Computed values

Formula, Case, measured, Theory, Remark, Result
diplatinum silicide (100) [I4/mmm]/LSO (11-1) [C2/c] stack, -, -, r2SCAN+rVV10 with HSE06 band edges, this method failed a lab check: a barrier's change between two metals on one substrate, Schottky barrier Φ_n 3.12 eV; Schottky barrier Φ_p 3.39 eV
rhodium (001) coating on rock salt-structured sodium fluoride (001), -, -, r2SCAN+rVV10 with HSE06 band edges, -, Schottky barrier Φ_n 4.37 eV
Ta3Au on c-BN(001), -, -, r2SCAN with HSE06 band edges, this method failed its lab check, Schottky barrier Φ_n 3.45 eV; Schottky barrier Φ_p 2.34 eV
ScRe2/aluminum nitride (0001) interface, -, -, r2SCAN with HSE06 band edges, this method failed its lab check, Schottky barrier Φ_n 2.58 eV; Schottky barrier Φ_p 3.02 eV
ruthenium diboride/cadmium selenide (0001) interface, -, -, r2SCAN with HSE06 band edges, this method failed its lab check, Schottky barrier Φ_n -0.59 eV; Schottky barrier Φ_p 2.01 eV
amorphous Ta0.9Be0.1O2.01N0.22/1L tungsten diselenide heterojunction, -, -, r2SCAN with hybrid band edges, a learned potential made the glass; this method failed its lab check, electron tunneling barrier 0.131 eV; hole tunneling barrier 2.779 eV
Pmmn Cu3Sn(100) on Pnma YFeO3(110), -, -, r2SCAN+rVV10 with HSE06 band edges, this method failed a lab check: a barrier's change between two metals on one substrate, Schottky barrier Φ_n 0.97 eV; Schottky barrier Φ_p 2.66 eV
Pt3Si/germanium (100) interface, -, -, r2SCAN with HSE06 band edges, -, Schottky barrier Φ_n 0.62 eV; Schottky barrier Φ_p 0.03 eV
iron platinum (100) [P4/mmm]/thorium disulfide (001) [Pnma] stack, -, -, r2SCAN+rVV10 with HSE06 band edges, this method failed a lab check: a barrier's change between two metals on one substrate, Schottky barrier Φ_n 0.53 eV; Schottky barrier Φ_p 1.12 eV
"tantalum disilicide/silicon (111) interface, with segregated Y", -, -, r2SCAN with HSE06 band edges, this method failed its lab check, Schottky barrier Φ_n 0.27 eV; Schottky barrier Φ_p 0.85 eV
R-3m Bi(01-12) on R-3m Ba3P2O8(0001), -, -, r2SCAN+rVV10 with HSE06 band edges, this method failed a lab check: a barrier's change between two metals on one substrate, Schottky barrier Φ_n 5.13 eV; Schottky barrier Φ_p 1.93 eV
amorphous HfxZr1−xO2 (x = 0.6)/1L molybdenum disulfide heterojunction, -, -, r2SCAN with hybrid band edges, a learned potential made the glass; this method failed its lab check, electron tunneling barrier 2.072 eV; hole tunneling barrier 1.637 eV
platinum (001) coating on B-type pentoxide-structured tantalum pentoxide (111), -, "Pt on Ta2O5: Schottky barrier for electrons = 0.7 eV (film, in Pt/Ta2O5/HfO2-x/Ti memristor stack)", r2SCAN+rVV10 with HSE06 band edges, -, Schottky barrier Φ_n 1.73 eV
TaIr3 (100) [Pm-3m]/Mg2NF (001) [I4_1/amd] stack, -, -, r2SCAN+rVV10 with HSE06 band edges, this method failed a lab check: a barrier's change between two metals on one substrate, Schottky barrier Φ_n 0.94 eV; Schottky barrier Φ_p 2.74 eV
"Rh2Si/silicon (100) interface, with segregated Be", -, -, r2SCAN with HSE06 band edges, this method failed its lab check, Schottky barrier Φ_n 0.64 eV; Schottky barrier Φ_p 0.48 eV
Hf on GaSb(110), -, -, r2SCAN with HSE06 band edges, this method failed a lab check: a barrier's change between two contacts on one III–V crystal; this method failed a lab check: a barrier's change between two nitrides or other such compounds on Si or Ge, Schottky barrier Φ_n 0.27 eV; Schottky barrier Φ_p 0.27 eV
LaZn (110) [Pm-3m]/silicon (110) [Fd-3m] stack, -, -, r2SCAN+rVV10 with HSE06 band edges, this method failed a lab check: a barrier's change between two metals on one substrate, Schottky barrier Φ_n 0.44 eV; Schottky barrier Φ_p 0.67 eV
Hf3Si2/silicon (111) interface, -, -, r2SCAN with HSE06 band edges, this method failed its lab check, Schottky barrier Φ_n 0.41 eV; Schottky barrier Φ_p 0.71 eV
TaNi2/germanium (100) interface, -, -, r2SCAN with HSE06 band edges, this method failed its lab check, Schottky barrier Φ_n 0.56 eV; Schottky barrier Φ_p 0.09 eV
tin (100) [I4_1/amd]/AlGaAs2 (100) [P-4m2] [zincblende (110)] stack, -, -, r2SCAN+rVV10 with HSE06 band edges, this method failed a lab check: a barrier's change between two metals on one substrate, Schottky barrier Φ_n 0.99 eV; Schottky barrier Φ_p 0.76 eV
lead (111) coating on B-type pentoxide-structured tantalum pentoxide (100), -, -, r2SCAN+rVV10 with HSE06 band edges, -, Schottky barrier Φ_n 0.44 eV
hydrogen at an interfacial interstitial position in the Ti5Si3(0001)/Si0.5Ge0.5(111) contact, 1.88 × 10¹⁴ atoms per square centimeter, -, HSE06, an idealized interface; the same calculation in r2SCAN failed its lab check, Φ_Bn 0.56 eV; barrier height for hole injection from the contact 0.36 eV
palladium/Ga2AsP (110) interface, -, -, r2SCAN with HSE06 band edges, this method failed a lab check: a barrier's change between two contacts on one III–V crystal; this method failed a lab check: a barrier's change between two nitrides or other such compounds on Si or Ge, Schottky barrier Φ_n 1.26 eV; Schottky barrier Φ_p 0.54 eV
cobalt (0001) coating on Ti-terminated orthorhombic perovskite-structured calcium titanate (010), -, -, r2SCAN+rVV10 with HSE06 band edges, -, Schottky barrier Φ_n 0.48 eV
NbIr3 (111) [Pm-3m]/aluminum nitride (11-20) [P6_3mc] stack, -, -, r2SCAN+rVV10 with HSE06 band edges, this method failed a lab check: a barrier's change between two metals on one substrate, Schottky barrier Φ_n 3.08 eV; Schottky barrier Φ_p 2.56 eV
Zr3O (0001) [R-3c]/hafnium oxide (111) [Fm-3m] stack, -, -, r2SCAN+rVV10 with HSE06 band edges, this method failed a lab check: a barrier's change between two metals on one substrate, Schottky barrier Φ_n 1.12 eV; Schottky barrier Φ_p 4.31 eV
amorphous Pr0.8Al0.2O1.5/4H-SiC heterojunction, -, -, r2SCAN with hybrid band edges, a learned potential made the glass; this method failed a lab check: barrier for electrons; 4f levels left out, electron tunneling barrier 0.188 eV
amorphous Hf0.7Sr0.3O1.7 on SiGe, -, -, r2SCAN with hybrid band edges, a learned potential made the glass; this method failed its lab check, electron tunneling barrier 2.19 eV; hole tunneling barrier 2.999 eV
Rh2Sb on ZnO(000-1), -, -, r2SCAN with HSE06 band edges, this method failed its lab check, Schottky barrier Φ_n 0.77 eV; Schottky barrier Φ_p 1.73 eV
AuGa2/6H-SiC (0001) interface, -, -, r2SCAN with HSE06 band edges, this method failed its lab check, Schottky barrier Φ_n 1.05 eV; Schottky barrier Φ_p 1.86 eV
CuAl (001) [C2/m]/gallium oxide (100) [C2/m] stack, -, -, r2SCAN+rVV10 with HSE06 band edges, this method failed a lab check: a barrier's change between two metals on one substrate, Schottky barrier Φ_n -0.03 eV; Schottky barrier Φ_p 4.20 eV
niobium nitride (100) [Fm-3m]/neodymium diselenide (100) [P2_1/c] stack, -, -, r2SCAN+rVV10 with HSE06 band edges, this method failed a lab check: a barrier's change between two metals on one substrate; 4f levels left out, Schottky barrier Φ_n -0.15 eV; Schottky barrier Φ_p 0.60 eV